formula, theory, remark, result
bond scission of adsorbed CH2C(OH)CHCO that gives CH2C(O)CHCO* and H* on rhodium (111), harmonic transition-state theory on RPBE//rev-vdW-DF2, -, "log10 of the forward rate constant in s⁻¹ at 200 °C 7.3; log10 of the forward rate constant in s⁻¹ at 300 °C 8.2; log10 of the forward rate constant in s⁻¹ at 400 °C 8.9; lg(k_rev/s⁻¹) at 300 °C, site-normalised, unit coverages 6.0; reactive sticking coefficient at 300 °C (log10) -0.4"
bond scission of adsorbed SiHCH3 that gives SiCH3* and H* on ruthenium (0001), harmonic transition-state theory on optB88-vdW//rev-vdW-DF2, the same calculation in rev-vdW-DF2 missed its lab check on barriers; a bond is so stretched that an adsorbate may be little more than its pieces, log10 of the forward rate constant in s⁻¹ at 200 °C 12.1; log10 of the forward rate constant in s⁻¹ at 300 °C 12.3; log10 of the forward rate constant in s⁻¹ at 400 °C 12.5
bond scission of adsorbed CH3C(O)CC(CH)O that gives CH2C(O)CC(CH)O* and H* on molybdenum (110), harmonic transition-state theory on RPBE//rev-vdW-DF2, -, "log10 of the forward rate constant in s⁻¹ at 200 °C 3.7; log10 of the forward rate constant in s⁻¹ at 300 °C 5.3; log10 of the forward rate constant in s⁻¹ at 400 °C 6.4; lg(k_rev/s⁻¹) at 300 °C, site-normalised, unit coverages 5.7"
SiClN(CH3)2_ads → SiN(CH3)2_ads + Cl_ads on silicon-terminated TiSi2(111) with the C54 structure, harmonic transition-state theory on rev-vdW-DF2, this method missed its lab check on barriers, "log10 of the forward rate constant in s⁻¹ at 200 °C 7.7; log10 of the forward rate constant in s⁻¹ at 300 °C 8.8; log10 of the forward rate constant in s⁻¹ at 400 °C 9.5; lg(k_rev/s⁻¹) at 300 °C, site-normalised, unit coverages 10.5"
bond scission of adsorbed CH3N(C)CH2CNCH2 that gives CH3N(C)CH2CNCH* and H* on nickel (111), harmonic transition-state theory on r2SCAN+rVV10//rev-vdW-DF2, the same calculation in rev-vdW-DF2 missed its lab check on barriers, "log10 of the forward rate constant in s⁻¹ at 200 °C 10.1; log10 of the forward rate constant in s⁻¹ at 300 °C 10.7; log10 of the forward rate constant in s⁻¹ at 400 °C 11.2; lg(k_rev/s⁻¹) at 300 °C, site-normalised, unit coverages 8.0"
CCHCHC(a) → CHCHC(a) + C(a) on the iridium (111) surface, harmonic transition-state theory on optB88-vdW//rev-vdW-DF2, the same calculation in rev-vdW-DF2 missed its lab check on barriers, "log10 of the forward rate constant in s⁻¹ at 200 °C -4.0; log10 of the forward rate constant in s⁻¹ at 300 °C -0.9; log10 of the forward rate constant in s⁻¹ at 400 °C 1.2; lg(k_rev/s⁻¹) at 300 °C, site-normalised, unit coverages 3.3"